{"compound": "GaYb", "space_group": "Cmcm, No. 63", "method": "r2SCAN", "enthalpy of formation [eV/atom]": -0.60}
{"compound": "Ag4Lu4O9", "space_group": "Pm, No. 6", "method": "r2SCAN", "calculated Eg [eV]": 0.59}
{"compound": "Au2P3", "space_group": "C2/m, No. 12", "method": "r²SCAN+rVV10", "density [g/cm³]": 8.54, "energy relative to the most stable decomposition products [meV per atom]": -56, "cohesive energy of the solid [eV/atom]": 3.80, "N(EF) [per eV per atom]": 0.02}
{"compound": "Ti3La2Cs2O10", "space_group": "I4/mmm, No. 139", "method": "r2SCAN", "density [g/cm³]": 5.67, "energy relative to the most stable decomposition products [meV per atom]": 3, "cohesive energy of the solid [eV/atom]": 6.32}
{"compound": "Ti2AlRbO6", "space_group": "C2/m, No. 12", "method": "r²SCAN+rVV10", "total magnetic moment per atom [μB per atom]": 0.00}
{"compound": "AlBeBC2", "space_group": "P2/m, No. 10", "method": "r2SCAN", "calculated Eg [eV]": 1.31}
{"compound": "AgRbCsF6", "space_group": "I-4m2, No. 119", "method": "r²SCANh", "total magnetic moment per atom [μB per atom]": 0.00}
{"compound": "CdCs3Br5", "space_group": "I4/mcm, No. 140", "method": "r2SCAN", "density [g/cm³]": 4.08, "energy relative to the most stable decomposition products [meV per atom]": 3, "cohesive energy of the solid [eV/atom]": 2.82}
{"compound": "CoI2", "space_group": "P42/nmc, No. 137", "method": "r²SCAN+rVV10", "site magnetic moment (max.) [μ_B]": 2.39, "μ0M [T]": 0.00, "lowest energy among non-FM spin configurations, referenced to FM [meV per magnetic atom]": -68}
{"compound": "MoGaGdO6", "space_group": "P21, No. 4", "method": "r2SCAN", "enthalpy of formation [eV/atom]": -2.58}
{"compound": "CoMnBaP2", "space_group": "P4/nmm, No. 129", "method": "r2SCAN", "density [g/cm³]": 5.34, "energy relative to the most stable decomposition products [meV per atom]": 15, "cohesive energy of the solid [eV/atom]": 4.29, "N(EF) [per eV per atom]": 0.19}
{"compound": "calcite-type CrBO3", "system": "double counting: following, kelvin: 600", "method": "PBEsol+DMFT at 600 K, paramagnetic", "DMFT band gap in the paramagnetic phase [eV]": 3.0, "DMFT long-time local moment along one axis in the paramagnetic state, maximum over sites [μ_B]": 3.0, "largest single-axis instantaneous local moment from dynamical mean-field theory [μ_B]": 3.10}
{"compound": "SnMg2S4", "space_group": "I-4, No. 82", "method": "HSE06", "calculated minimum direct band gap [eV]": 3.20, "observed": "SnMg2S4 (orthorhombic, Pnma): band gap 2.05 eV (approximate)"}
{"compound": "TiVO3", "space_group": "R3c", "method": "PBE", "total magnetic moment per atom [μB per atom]": 0.00}
{"compound": "BiSrBaF", "space_group": "P21/c, No. 14", "system": "no spin", "method": "r2SCAN", "density [g/cm³]": 5.58, "cohesive energy of the solid [eV/atom]": 4.08}
{"compound": "WCl4", "space_group": "P21/c", "method": "r²SCAN+U+rVV10", "calculated Eg [eV]": 1.12}